Simulation summary

When a Zn atom (bonded to 4 O at 1.94 to 2.06 Å) in amorphous Ga-Zn-O with Ga:Zn = 1:1 (defect-free quenched configuration #6) is calculated with r2SCAN with semicore states (remark: such values missed their lab check; a learned potential made the glass), the zinc-67 quadrupolar coupling C_Q is -15.1 MHz.
When a Zn atom (bonded to 4 O; 2.68 Å from the defect) at an O vacancy (charge 0; the missing O was bonded to 2 Ga and 1 Zn; nearest metals Ga at 1.6 Å, Ga at 1.7 Å, Zn at 2.7 Å, Ga at 3.4 Å and Zn at 3.5 Å) in amorphous oxide with a metal composition of In:Ga:Zn = 2:3:1 is calculated with LAK on r2SCAN geometries (remark: such values missed their lab check; a learned potential made the glass; the sign means little, as η is near 1), the zinc-67 quadrupolar coupling C_Q is 22.3 MHz.